DFT results

| crystal | case | theory | remark | frequency of resonant phonon scattering [THz] |
|---|---|---|---|---|
| 4H-SiC | Ti_{Si} center, 4H polytype, quasi-cubic (k) Si site, neutral | r²SCAN + T-matrix | not checked against measurements | 6.1 |